At the ωB97M-V//ωB97X-D3(BJ) level, gaseous Ru(acac)(CO) (name: (acetylacetonato)(carbonyl)ruthenium) shows a weight of Ru-centered 4d orbitals in the vertical-ionization hole orbital of 88 %, a weight of C-centered 2p orbitals in the vertical-ionization hole orbital of 6 %, a weight of O-centered 2p orbitals in the vertical-ionization hole orbital of 5 % and a hole-orbital RMS radius (vertical ionisation) of 1.3 Å. At the ωB97M-V//ωB97X-D3(BJ) level, gaseous RuCpMe(CO)2 (name: dicarbonyl(cyclopentadienyl)(methyl)ruthenium) shows a weight of Ru-centered 4d orbitals in the vertical-ionization hole orbital of 52 %, a weight of C-centered 2p orbitals in the vertical-ionization hole orbital of 33 %, a weight of O-centered 2p orbitals in the vertical-ionization hole orbital of 11 % and a hole-orbital RMS radius (vertical ionisation) of 1.8 Å. At the ωB97M-V//ωB97X-D3(BJ) level, gaseous Ru(EtCp)Me(CO) (name: carbonyl(ethylcyclopentadienyl)(methyl)ruthenium) shows a weight of Ru-centered 4d orbitals in the vertical-ionization hole orbital of 81 %, a weight of C-centered 2p orbitals in the vertical-ionization hole orbital of 11 % and a hole-orbital RMS radius (vertical ionisation) of 1.4 Å. At the ωB97M-V//ωB97X-D3(BJ) level, gaseous RuHF2 (name: difluorohydridoruthenium) shows a weight of Ru-centered 4d orbitals in the vertical-ionization hole orbital of 99 % and a hole-orbital RMS radius (vertical ionisation) of 1.0 Å. According to ωB97M-V//ωB97X-D3(BJ), gaseous Ru(PhEt)(dmbd) (name: (2,3-dimethylbutadiene)(ethylbenzene)ruthenium) has a weight of Ru-centered 4d orbitals in the vertical-ionization hole orbital of 50 %, a weight of C-centered 2p orbitals in the vertical-ionization hole orbital of 42 %, a weight of H-centered 1s orbitals in the vertical-ionization hole orbital of 5 % and a hole-orbital RMS radius (vertical ionisation) of 1.8 Å. At the ωB97M-V//ωB97X-D3(BJ) level, gaseous RuO2F2 (name: difluorodioxoruthenium) shows a weight of Ru-centered 4d orbitals in the vertical-ionization hole orbital of 53 %, a weight of F-centered 2p orbitals in the vertical-ionization hole orbital of 22 %, a weight of O-centered 2p orbitals in the vertical-ionization hole orbital of 22 % and a hole-orbital RMS radius (vertical ionisation) of 1.4 Å. According to ωB97M-V//ωB97X-D3(BJ), gaseous Ru(cod)(CO)2 (name: dicarbonyl(1,5-cyclooctadiene)ruthenium) has a weight of Ru-centered 4d orbitals in the vertical-ionization hole orbital of 77 %, a weight of C-centered 2p orbitals in the vertical-ionization hole orbital of 11 %, a weight of O-centered 2p orbitals in the vertical-ionization hole orbital of 7 % and a hole-orbital RMS radius (vertical ionisation) of 1.4 Å. According to ωB97M-V//ωB97X-D3(BJ), gaseous RuHCl2 (name: dichlorohydridoruthenium) has a weight of Ru-centered 4d orbitals in the vertical-ionization hole orbital of 99 % and a hole-orbital RMS radius (vertical ionisation) of 1.0 Å. At the ωB97M-V//ωB97X-D3(BJ) level, gaseous RuO2(OH)2 (name: dihydroxodioxoruthenium) shows a weight of Ru-centered 4d orbitals in the vertical-ionization hole orbital of 55 %, a weight of O-centered 2p orbitals in the vertical-ionization hole orbital of 39 % and a hole-orbital RMS radius (vertical ionisation) of 1.4 Å. At the ωB97M-V//ωB97X-D3(BJ) level, gaseous Ru(CO)3(thf) (name: tricarbonyl(tetrahydrofuran)ruthenium) shows a weight of Ru-centered 4d orbitals in the vertical-ionization hole orbital of 76 %, a weight of Ru-centered 5s orbitals in the vertical-ionization hole orbital of 8 %, a weight of C-centered 2p orbitals in the vertical-ionization hole orbital of 7 %, a weight of O-centered 2p orbitals in the vertical-ionization hole orbital of 6 % and a hole-orbital RMS radius (vertical ionisation) of 1.4 Å. At the ωB97M-V//ωB97X-D3(BJ) level, gaseous RuF2Cl2 (name: dichlorodifluororuthenium) (remark: a ground state's spin is unsure) shows a weight of Ru-centered 4d orbitals in the vertical-ionization hole orbital of 59 %, a weight of Cl-centered 3p orbitals in the vertical-ionization hole orbital of 37 % and a hole-orbital RMS radius (vertical ionisation) of 1.6 Å. At the ωB97M-V//ωB97X-D3(BJ) level, gaseous RuCl3(OH) (name: trichloro(hydroxo)ruthenium) shows a weight of Ru-centered 4d orbitals in the vertical-ionization hole orbital of 58 %, a weight of Cl-centered 3p orbitals in the vertical-ionization hole orbital of 38 % and a hole-orbital RMS radius (vertical ionisation) of 1.7 Å. At the ωB97M-V//ωB97X-D3(BJ) level, gaseous Ru(O)H2 (name: dihydridooxoruthenium) shows a weight of Ru-centered 4d orbitals in the vertical-ionization hole orbital of 53 %, a weight of O-centered 2p orbitals in the vertical-ionization hole orbital of 33 %, a weight of Ru-centered 5s orbitals in the vertical-ionization hole orbital of 10 % and a hole-orbital RMS radius (vertical ionisation) of 1.4 Å. At the ωB97M-V//ωB97X-D3(BJ) level, gaseous Ru(allyl)2(cod) (name: bis(allyl)(1,5-cyclooctadiene)ruthenium) shows a weight of Ru-centered 4d orbitals in the vertical-ionization hole orbital of 48 %, a weight of C-centered 2p orbitals in the vertical-ionization hole orbital of 44 %, a weight of H-centered 1s orbitals in the vertical-ionization hole orbital of 5 % and a hole-orbital RMS radius (vertical ionisation) of 1.9 Å. According to ωB97M-V//ωB97X-D3(BJ), gaseous RuHCl3 (name: trichlorohydridoruthenium) (remark: a ground state's spin is unsure) has a weight of Ru-centered 4d orbitals in the vertical-ionization hole orbital of 66 %, a weight of Cl-centered 3p orbitals in the vertical-ionization hole orbital of 33 % and a hole-orbital RMS radius (vertical ionisation) of 1.6 Å. At the ωB97M-V//ωB97X-D3(BJ) level, gaseous Ru(dmbd) (name: (2,3-dimethylbutadiene)ruthenium) shows a weight of Ru-centered 4d orbitals in the vertical-ionization hole orbital of 93 % and a hole-orbital RMS radius (vertical ionisation) of 1.2 Å.